When the N interstitial in beta-Ga₂O₃ (space group C2/m) (net spin 1 μB at charge 0 and 0 μB at charge -1, in a metastable form at charge -1) is calculated with r²SCAN, the mass-weighted displacement ΔQ between charge states 0 and -1 is 3.15 amu^½ Å and the max. atomic displacement, 0/-1 is 0.42 Å. We ran rev-vdW-DF2 on Ru(cyclo[C(CH₂CH₂)CHCHCHCH])/Ru(101̄1) and found that its net Bader charge of the adsorbate is -0.18 e, its work function shift on adsorption at 1 adsorbate per 0.93 nm² is -1.01 eV and its wavenumber of the stiffest harmonic adsorbate mode is 3158 cm^-1.